DFT results

When tungsten at the Σ9 (221)[1-10] symmetric tilt grain boundary in fcc iridium (one segregated atom for every 0.89 nm² of boundary) is calculated with PBEsol (remark: the same calculation in r2SCAN missed its lab check), the segregation energy from a substitutional site in bulk Ir (negative if bound) (most stable site) is -0.20 eV.